| compound | space group | case | method | remark | result |
|---|---|---|---|---|---|
| carborundum | F-43m | N interstitial at the C-core 90° Shockley partial dislocation, Burgers vector 1/6⟨112⟩, line along ⟨110⟩, glide plane (111), core structure: glide set, with the double-period reconstruction, one defect per 12.3 Å of line | dielectric-dependent r2SCAN hybrid on r2SCAN geometries | the same calculation in r2SCAN missed its lab check in Si | segregation energy from the bulk (charge state +1) to the dislocation core (charge state 0), Fermi level at mid-gap, sign chosen so that positive means attraction 4.61 eV |
| elemental silicon | Fd-3m | Cr_Si at the perfect screw dislocation, Burgers vector 1/2⟨110⟩, line along ⟨110⟩, core structure: glide set, reconstructed with a double period, one defect per 15.4 Å of line | r2SCAN meta-GGA | this method missed its lab check | binding energy to the dislocation (positive = attractive) at a Fermi level 0.21 eV above the VBM 0.85 eV; binding energy to the dislocation (positive = attractive) at a Fermi level 0.57 eV above the VBM 1.21 eV |
| germanium | Fd-3m | Pd interstitial at the perfect screw (0°) dislocation, Burgers vector 1/2⟨110⟩, line along ⟨110⟩, core structure: glide set, reconstructed with a double period, one defect per 16.1 Å of line | r2SCAN meta-GGA | this method missed its lab check in Si; the clean dislocation would itself be charged | dislocation binding energy of the defect with charge 0, positive if attractive 1.19 eV |
| gallium(III) arsenide | F-43m | Cr-on-Ga substitution at the As-core perfect 60° dislocation, Burgers vector 1/2⟨110⟩, line along ⟨110⟩, glide plane (111), core structure: glide set, with a 5/7 ring and a single period, one defect per 16.0 Å of line | dielectric-dependent r2SCAN hybrid on r2SCAN geometries | the same calculation in r2SCAN missed its lab check in Si | segregation energy from the bulk (charge state -1) to the dislocation core (charge state 0), Fermi level at mid-gap, sign chosen so that positive means attraction 0.98 eV |
| gallium(III) nitride | P6_3mc | scandium on the gallium sublattice at a threading edge dislocation with b = 1/3⟨11-20⟩, Burgers vector 1/3⟨11-20⟩, line along [0001], glide plane (1-100), core structure: 8 ring, one defect per 10.4 Å of line | HSE06 on r2SCAN geometries | the same calculation in r2SCAN missed its lab check in Si; the clean core has a lower form, which was corrected for; the core shifts or is rebuilt, so it depends on the defects' spacing | dislocation binding energy of the defect with charge 0, positive if attractive 1.71 eV |
| tantalum metal | Im-3m | interstitial chlorine atom at the 1/2⟨111⟩ edge dislocation, dislocation with b = 1/2⟨111⟩ lying along ⟨112⟩ in the (110) slip plane, defect–image distance 8.0 Å along the line | r2SCAN on PBEsol geometries | this method missed its lab check | segregation energy to the dislocation, sign chosen so that positive means attraction 1.39 eV |
| indium(III) phosphide | F-43m | substitutional Fe on the In site at the P-core 90° Shockley partial, Burgers vector 1/6⟨112⟩, line along ⟨110⟩, glide plane (111), core structure: glide set, with the double-period reconstruction, one defect per 16.7 Å of line | HSE06 on r2SCAN geometries | the same calculation in r2SCAN missed its lab check in Si | dislocation binding energy of the defect with charge 0, positive if attractive 0.21 eV |
| aluminium arsenide | F-43m | substitutional Cu on the Al site at the Al-core 90° Shockley partial, Burgers vector 1/6⟨112⟩, line along ⟨110⟩, glide plane (111), core structure: glide set, with the double-period reconstruction, one defect per 16.1 Å of line | r2SCAN meta-GGA | this method missed its lab check in Si; includes the potential of a charged line, which depends on the cell | segregation energy from the bulk (charge state -1) to the dislocation core (charge state +2), Fermi level at mid-gap, sign chosen so that positive means attraction 1.55 eV; dislocation binding energy of the defect with charge +1, positive if attractive 2.92 eV |
| aluminium nitride | P6_3mc | Sn substituting for Al at a mixed (a+c) threading dislocation, b = 1/3⟨11-23⟩, line direction [0001], slip plane (1-100), lowest-energy core found, one defect every 10.0 Å along the line | dielectric-dependent r2SCAN hybrid on r2SCAN geometries | the same calculation in r2SCAN missed its lab check in Si; may not be converged with the cell's size | segregation energy from the bulk (charge state +1) to the dislocation core (charge state -1), Fermi level at mid-gap, sign chosen so that positive means attraction 1.51 eV |